Compound; Theory; Remark; Result
orthorhombic ZrGe₂ (010) on top of cubic ZnSe (110); r²SCAN+rVV10 with HSE06 band edges; this method failed a lab check: a barrier's change between two metals on one substrate; "electron injection barrier 0.85 eV; hole injection barrier 1.49 eV"
cubic HfRu (110) on top of rhombohedral MoS₂ (0001); r²SCAN+rVV10 with HSE06 band edges; this method failed a lab check: a barrier's change between two metals on one substrate; "electron injection barrier 0.65 eV; hole injection barrier 0.76 eV"
cubic BP (110) deposited on cubic PtP₂ (110); r²SCAN+rVV10; -; "work of separation per unit area 2.39 J/m^2; shortest distance across the interface 1.97 Å; interface dipole (ID) 0.45 eV"
RuO₂ (110) with an Os (0001) overlayer; r²SCAN+rVV10; -; "interface separation energy 2.51 J/m^2; min(W_sep, 2γ_metal) 2.51 J/m^2; Young's contact angle 108 degrees; interface spacing 1.57 Å"
Pm-3m RuAl(110) on P63/mmc Ti(0001); r²SCAN+rVV10; -; "work of separation per unit area 5.24 J/m^2; shortest distance across the interface 2.32 Å; contact potential difference 0.14 eV"
InAs/InAsP (P content 18.75%), strained to InAs (001); HSE06 with spin–orbit coupling; -; "conduction band discontinuity ΔE_c (positive if higher in InAs₀.₈₁₂₅P₀.₁₈₇₅) 0.082 eV; valence band discontinuity ΔE_v (positive if higher in InAs) 0.047 eV; computed E_g(InAs) 0.300 eV; computed E_g(InAs₀.₈₁₂₅P₀.₁₈₇₅) 0.429 eV"
cubic SiGe (110) deposited on tetragonal ThOSe (001); r²SCAN+rVV10; -; "work of separation per unit area 0.75 J/m^2; shortest distance across the interface 2.42 Å; interface dipole (ID) 0.29 eV"
NbCr₂/InP (001); r²SCAN; -; areal energy density of the interface 0.14 J/m^2